Calculated properties

| Formula | Symmetry | System | Method | ²⁷Al quadrupolar coupling constant [MHz] | Spin density integrated over the atom's Voronoi cell [electrons] |
|---|---|---|---|---|---|
| wurtzite AlN | P63mc | vacancy of N, charge -2, spin 1/2, about Cs symmetry, nucleus: Al with 3 N at 1.93 to 1.96 Å, 2.74 Å from the atom with the most spin | DD-PBE0 on HSE06 geometries | -9.26 | 0.071 |
| α-alumina | R-3c | oxygen-site nitrogen complexed with a hydrogen interstitial defect, charge +1, spin 1/2, about C1 symmetry, nucleus: Al with 5 O at 1.82 to 2.01 Å and 1 N at 2.18 Å, 2.18 Å from the atom with the most spin | DD-PBE0 on HSE06 geometries | 4.83 | 0.005 |